[DFT (LDA)] MnFe₄CoRh₂ (P4mm), compare: elements: volume V calculated within the local density approximation (LDA) = 10.77 Å³/atom, energy of formation ΔEf (DFT-LDA) = 0.105 eV atom⁻¹, largest atomic magnetic moment in the local density approximation = 1.60 Bohr magnetons
[r²SCAN+rVV10] Ag(111) coating on B-type pentoxide-structured Ta₂O₅(100): interfacial spacing d = 2.41 angstrom
[DFT-r2SCAN] Mn2FeB2 (I-4m2): largest local moment = 2.63 Bohr magnetons, μ0M = 1.75 T, Fermi-level spin polarization magnitude = 7 %, ferromagnetic stabilization energy relative to the lowest competing magnetic order = 16 meV per magnetic atom
[r²SCAN+rVV10 with HSE06 band edges] tetragonal ZrO₂(100) on SnSe(100) (Pnma): valence-band offset (film minus the substrate) = -2.90 eV, conduction-band offset (film minus the substrate) = 1.81 eV
[r²SCAN+rVV10] cubic Fe(110) on tetragonal ZnF₂(101), fit 3 (remark: this method failed a lab check: work of separation): separation work = 1.27 J/m2
[DFT-r2SCAN] V2SiO4 (Fd-3m): largest local moment = 2.05 Bohr magnetons, μ0M = 0.00 T, ferromagnetic stabilization energy relative to the lowest competing magnetic order = -448 meV per magnetic atom
[DFT-r2SCAN] Hf₇ZrO₁₆ (P-42m): crystallographic density Dx = 7.86 g/cm³, ΔE vs. competing phases = 36 meV/atom, cohesive energy (E_coh) = 7.75 eV atom⁻¹
[HSE06 + spin-orbit coupling] interface of Ga₀.₁₈₇₅In₀.₈₁₂₅As with AlAs on In₀.₃₇₅Al₀.₆₂₅As(001): conduction-band offset (second layer minus the first layer) = 0.721 eV, valence-band offset (first layer minus the second layer) = 0.583 eV, calculated energy gap of the first layer = 0.433 eV, calculated energy gap of the second layer = 1.74 eV
[r²SCAN+rVV10 with HSE06 band edges] Fm-3m NaF(100) on I4/mmm Ca4P2O(001), fit 2: valence-band offset (film minus the substrate) = -5.69 eV, conduction-band offset (film minus the substrate) = 1.11 eV
[r²SCAN+rVV10] Pt(001) on BeAl2O4(100) (olivine structure) (remark: this method failed a lab check: a work of adhesion's change between two substrates): ideal work of separation (W_sep) = 1.83 J/m2, min(W_sep, 2γ_metal) = 1.83 J/m2, contact angle = 106 deg
[r²SCAN+rVV10] cubic TaIr₃(100) on D03 Fe₃Si(100), fit 2: separation work = 6.36 J/m2, shortest film–substrate distance = 2.59 angstrom, contact potential = 0.819 eV
[r²SCAN+rVV10] orthorhombic Ni₃B(010) on tetragonal Ba₂Nb₅O₉(001): separation work = 2.25 J/m2, shortest film–substrate distance = 1.88 angstrom, contact potential = 1.23 eV